HSE06+D3(BJ) gives an O vacancy near the interface of amorphous HfO2 on single-layer WSe2 (3.5 Å into the amorphous HfO2 from interface 2, at a site bonded to 4 Hf) (remark: one site in one model; one charge is only metastable; not converged with the cell's size; a lower structure may be missing; this method missed its lab check; includes rebonding) a vertical level above valence band of monolayer WSe2 (charge +1 to +2) of 0.40 eV, a reorganisation energy released in charge state +2 after vertical charge transition from +1 of 2.00 eV and a mass-weighted atomic displacement on charge capture or emission, ΔQ (+2/+1) of 11.5 amu^½ Å.